wurtzite Ga0.67Sc0.33N(0001) film sandwiched between Al-terminated IrAl(001) electrodes under short-circuit conditions, 8 cation monolayers, ordered supercell with zigzag chains of the less abundant cation, CsCl-type IrAl strained to match the film in-plane, atomically abrupt single-domain model, layers indexed from the P-tail interface; r²SCAN+rVV10 (remark: not checked against measurements); cation ⟨q_Bader⟩ in cation layer 7 1.69 e; cation ⟨q_Bader⟩ in cation layer 8 1.15 e
orthorhombic (Pca2_1) Hf0.5Zr0.5O2(001) ferroelectric capacitor with Mo(110) electrodes at zero bias, 8 cation planes thick, ordered alloy, bcc Mo strained to fit the film, abrupt single-domain model, polarization counted from cubic fluorite, with Mo in place of all the outermost cations and 1 O added for each outermost cation at its top interface, polarized away from the top interface, planes counted from the interface that the polarization points away from; r²SCAN+rVV10 (remark: not checked against measurements; the film became distorted at an interface); cation ⟨q_Bader⟩ in cation layer 7 2.66 e; cation ⟨q_Bader⟩ in cation layer 8 2.31 e
ferroelectric Pca2_1 ZrO2(001) film sandwiched between Ti-terminated TiN(111) electrodes under short-circuit conditions, 8 cation planes thick, rock-salt TiN strained to fit the film, abrupt single-domain model, polarization counted from cubic fluorite, with 1/2 H added for each outermost cation at its top interface, polarized away from the top interface, planes counted from the interface that the polarization points away from; r²SCAN+rVV10 (remark: not checked against measurements); cation ⟨q_Bader⟩ in cation layer 7 2.63 e; cation ⟨q_Bader⟩ in cation layer 8 1.90 e
Au(111)/w-Ga0.67Sc0.33N(0001)/Au(111) capacitor in short circuit, 8 cation layers thick, ordered alloy with zigzag minority-cation chains, fcc Au strained to match the film, abrupt interfaces, single domain, layers numbered from the interface the polarization points away from; r²SCAN+rVV10 (remark: not checked against measurements); cation ⟨q_Bader⟩ in cation layer 7 1.70 e; cation ⟨q_Bader⟩ in cation layer 8 1.59 e
wurtzite Al0.75Y0.25N(0001) film sandwiched between Zr-terminated ZrN(111) electrodes under short-circuit conditions, 8-cation-layer monodomain film, minority cations ordered in zigzag chains, sharp interfaces, NaCl-type ZrN electrodes strained to the film lattice, layer index increasing in the direction of the polarization; r²SCAN+rVV10 (remark: not checked against measurements); cation ⟨q_Bader⟩ in cation layer 7 2.28 e; cation ⟨q_Bader⟩ in cation layer 8 1.49 e
a shorted capacitor of wurtzite Zn0.67Mg0.33O (0001) between Al-ended RuAl(001) electrodes, 8 cation planes thick, ordered alloy with zigzag chains of the rarer cation, CsCl-type RuAl strained to fit the film, abrupt single-domain model, planes counted from the interface that the polarization points away from; r²SCAN+rVV10 (remark: not checked against measurements; the electrode is strained by up to 5.9%); cation ⟨q_Bader⟩ in cation layer 7 1.39 e; cation ⟨q_Bader⟩ in cation layer 8 0.99 e
BaTiO3(001) thin-film capacitor (polar tetragonal P4mm phase) with O-terminated IrO2(110) electrodes at zero bias (short circuit), 11 cation planes thick, ending in TiO2, rutile IrO2 strained to fit the film, abrupt single-domain model, polarity named as it started, planes counted from the interface that the polarization points away from; r²SCAN+rVV10 (remark: not checked against measurements; the film didn't stay uniform, so its phase and any polarization are only the starting ones); cation ⟨q_Bader⟩ in cation layer 7 2.29 e; cation ⟨q_Bader⟩ in cation layer 8 1.56 e; cation ⟨q_Bader⟩ in cation layer 9 2.28 e; cation ⟨q_Bader⟩ in cation layer 10 1.56 e; cation ⟨q_Bader⟩ in cation layer 11 2.22 e
orthorhombic (Pca2_1) Hf0.5Zr0.5O2(001) ferroelectric capacitor with Cr(110) electrodes at zero bias, 8 cation planes thick, ordered alloy, bcc Cr strained to fit the film, abrupt single-domain model, polarization counted from cubic fluorite, polarized from bottom to top, with one O moved from the film's outermost layer into the electrode at the top interface, one per 79 Å², neutral cell, planes counted from the interface that the polarization points away from; r²SCAN+rVV10 (remark: not checked against measurements; the electrode is strained by up to 5.4%); cation ⟨q_Bader⟩ in cation layer 7 2.67 e; cation ⟨q_Bader⟩ in cation layer 8 2.20 e
Mo(110)/w-Al0.67Sc0.33N(0001)/Mo(110) capacitor in short circuit, 8 cation planes thick, ordered alloy with zigzag chains of the rarer cation, bcc Mo strained to fit the film, abrupt single-domain model, with 1/3 H added for each outermost cation at its top interface, polarized away from the top interface, planes counted from the interface that the polarization points away from; r²SCAN+rVV10 (remark: not checked against measurements); cation ⟨q_Bader⟩ in cation layer 7 2.22 e; cation ⟨q_Bader⟩ in cation layer 8 2.04 e
short-circuited RuAl(110)/Hf0.5Zr0.5O2(001)/RuAl(110) capacitor with a ferroelectric Pca2_1 film, 8 cation planes thick, ordered alloy, CsCl-type RuAl strained to fit the film, abrupt single-domain model, polarization counted from cubic fluorite, with 1/2 O removed for each outermost cation at its top interface, polarized toward the top interface, planes counted from the interface that the polarization points away from; r²SCAN+rVV10 (remark: not checked against measurements); cation ⟨q_Bader⟩ in cation layer 7 2.66 e; cation ⟨q_Bader⟩ in cation layer 8 2.19 e
ferroelectric Pca2_1 Hf0.5Zr0.5O2(001) film sandwiched between Ti-terminated TiN(111) electrodes under short-circuit conditions, 8 cation planes thick, ordered alloy, rock-salt TiN strained to fit the film, abrupt single-domain model, polarization counted from cubic fluorite, with Ta in place of all the outermost cations and 1/2 O added for each outermost cation at its top interface, polarized toward the top interface, planes counted from the interface that the polarization points away from; r²SCAN+rVV10 (remark: not checked against measurements); cation ⟨q_Bader⟩ in cation layer 7 2.66 e; cation ⟨q_Bader⟩ in cation layer 8 2.05 e
KNbO3(001) thin-film capacitor (polar tetragonal P4mm phase) with TiN(001) electrodes at zero bias (short circuit), 16 cation planes thick, ending in NbO2 below and KO above, rock-salt TiN strained to fit the film, started as one domain, polarized toward the top interface, polarity named as it started, planes counted from the interface that the polarization points away from; r²SCAN+rVV10 (remark: not checked against measurements; the electrode is strained by up to 6.0%; the film split into two opposed domains, so its polarization and field are only means); cation ⟨q_Bader⟩ in cation layer 7 2.81 e; cation ⟨q_Bader⟩ in cation layer 8 0.83 e; cation ⟨q_Bader⟩ in cation layer 9 2.80 e; cation ⟨q_Bader⟩ in cation layer 10 0.83 e; cation ⟨q_Bader⟩ in cation layer 11 2.81 e; cation ⟨q_Bader⟩ in cation layer 12 0.83 e
short-circuited Al(001)/BaTiO3(001)/Al(001) capacitor with a tetragonal P4mm film, 17 cation planes thick, ending in BaO, fcc Al strained to fit the film, started as one domain, polarity named as it started, planes counted from the interface that the polarization points away from; r²SCAN+rVV10 (remark: not checked against measurements; the film split into two opposed domains, so its polarization and field are only means; an electrode reconstructed); cation ⟨q_Bader⟩ in cation layer 7 1.56 e; cation ⟨q_Bader⟩ in cation layer 8 2.26 e; cation ⟨q_Bader⟩ in cation layer 9 1.55 e; cation ⟨q_Bader⟩ in cation layer 10 2.25 e; cation ⟨q_Bader⟩ in cation layer 11 1.55 e; cation ⟨q_Bader⟩ in cation layer 12 2.25 e
wurtzite AlN(0001) capacitor with Ru(0001) electrodes under short-circuit boundary conditions, 8 cation planes thick, hcp Ru strained to fit the film, abrupt single-domain model, with 1/3 N added for each outermost cation at its top interface, polarized toward the top interface, planes counted from the interface that the polarization points away from; r²SCAN+rVV10 (remark: not checked against measurements); cation ⟨q_Bader⟩ in cation layer 7 2.40 e; cation ⟨q_Bader⟩ in cation layer 8 2.28 e
wurtzite-structured Zn0.67Mg0.33O(0001) thin film with boron-terminated ZrB2(0001) top and bottom electrodes shorted together, 8 cation monolayers, ordered supercell with zigzag chains of the less abundant cation, AlB2-type ZrB2 strained to match the film in-plane, atomically abrupt single-domain model, layers indexed from the P-tail interface; r²SCAN+rVV10 (remark: not checked against measurements); cation ⟨q_Bader⟩ in cation layer 7 1.40 e; cation ⟨q_Bader⟩ in cation layer 8 1.31 e
orthorhombic (Pca2_1) HfO2(001) ferroelectric capacitor with W(110) electrodes at zero bias, 8 cation planes thick, bcc W strained to fit the film, abrupt single-domain model, polarization counted from cubic fluorite, with 1/2 O added for each outermost cation at its top interface, polarized away from the top interface, planes counted from the interface that the polarization points away from; r²SCAN+rVV10 (remark: not checked against measurements); cation ⟨q_Bader⟩ in cation layer 7 2.65 e; cation ⟨q_Bader⟩ in cation layer 8 2.29 e
short-circuited Cr(001)/PbZr0.5Ti0.5O3(001)/Cr(001) capacitor with a tetragonal P4mm film, 16 cation planes thick, ending in (Zr,Ti)O2 below and PbO above, ordered alloy, bcc Cr strained to fit the film, abrupt single-domain model, polarized toward the top interface, planes counted from the interface that the polarization points away from; r²SCAN+rVV10 (remark: not checked against measurements); cation ⟨q_Bader⟩ in cation layer 7 2.46 e; cation ⟨q_Bader⟩ in cation layer 8 1.40 e; cation ⟨q_Bader⟩ in cation layer 9 2.46 e; cation ⟨q_Bader⟩ in cation layer 10 1.40 e; cation ⟨q_Bader⟩ in cation layer 11 2.46 e; cation ⟨q_Bader⟩ in cation layer 12 1.40 e